Calculated properties

- Sr3MgSi2O8 (tristrontium magnesium disilicate) in C2/c: r2SCAN+rVV10 E_form -3.32 eV per atom [measured: Sr3MgSi2O8 (P21/c): formation enthalpy -1058.9 kcal/mol, or -3.28 eV/atom (298 K)]
- Nb8Rh23Zn in P4/mmm: r2SCAN E_form -0.56 eV per atom